DFT results

Task: estimate the EV93 result for Li2YScS4 (space group P2/m) (remark: doubtful).
Answer: mean electron mass 0.64 electron masses